DFT results

Formula; Space group; Theory; Result
C5 Ge1 Si6; Cm; DFT (PBEsol); "lattice parameter a 14.18 Å; b lattice parameter 3.122 Å; lattice parameter c 6.490 Å; volumetric mass density 3.576 g/cm³; average nearest-neighbor distance ⟨d_NN⟩ 1.925 Å; conventional unit-cell parameter β 103.2 degrees"
Gd1 Mg1 P2; I4_1/amd; PBE+U; "lattice parameter a 3.994 Å; lattice parameter c 40.69 Å"